Crystal	Symmetry	Functional	Formation energy per atom [eV per atom]
Y$_6$GaP$_2$S$_3$	C2/m, #12	r²SCAN	-1.9
LaPtGe	P$\bar{6}$m2, #187	r²SCAN	-1.2
C$_{15}$H$_{13}$Cl$_2$N$_3$O$_5$	Cc, #9	r²SCAN+rVV10	-0.2
ScMgZr2O	P4/mmm	r²SCAN	-1.2
CaNi$_3$RhC	P6/mmm, #191	r²SCAN	-0.1
MnHfTaO$_6$	P4$_2$nm, #102	r²SCAN+U	-3.1
RbLiAl$_2$Cl$_8$	R$\bar{3}$, #148	r²SCAN+rVV10	-2.0
U3Ni4P4	Immm	r²SCAN	-1.0
Ti$_5$CrIr$_4$	P4/mmm, #123	r²SCAN	-0.7
Ba2EuPuO6	P21/c	r²SCAN	-3.2
Ba$_3$SeO$_6$	R$\bar{3}$, #148	r²SCAN	-2.2
La$_6$Ag$_5$Sn	Immm, #71	r²SCAN	-0.4
K$_3$PS$_3$	P2$_1$3, #198	r²SCAN+rVV10	-1.1
Pd$_6$AuAl$_2$	C2/m, #12	r²SCAN	-0.5
RbLiSiH$_6$	P312, #149	r²SCAN	-0.2
MgCuAs	P6$_3$mc, #186	r²SCAN	-0.4
Ac4AlTe3	Pm-3m	r²SCAN+rVV10	-1.4
FeIr$_4$Zn$_2$Ge	P4/mmm, #123	r²SCAN	-0.3
Pt2Sn	Pnma	r²SCAN	-0.4
GdNiIn	P$\bar{6}$2m, #189	r²SCAN	-0.5
RbCa2PuCl8	P2/m	r²SCAN+rVV10	-2.6
ordered Ba$_{0.2}$Ca$_{0.8}$	R$\bar{3}$m, #166	r²SCAN	0.0
C14H14N4O6	P-1	r²SCAN+rVV10	-0.4
La$_2$EuPt$_3$Pb$_3$	Amm2, #38	r²SCAN	-1.0
RbLaCuSe$_3$	Cmcm, #63	r²SCAN+rVV10	-1.4
Y$_2$AgAuO$_4$	P$\bar{6}$m2, #187	r²SCAN	-2.5
Sc$_8$RuCu$_2$	C2/m, #12	r²SCAN	-0.3
Fr$_2$PdS$_2$	Immm, #71	r²SCAN+rVV10	-1.0
ordered Mg$_{0.25}$Zn$_{0.75}$Ag	P4/mmm, #123	r²SCAN	-0.1
Ba$_2$Ag$_6$In	P$\bar{3}$m1, #164	r²SCAN	-0.2
V$_2$WMn$_3$	P4/mmm, #123	r²SCAN	-0.1
NaSrCrH$_6$	F$\bar{4}$3m, #216	r²SCAN	-0.4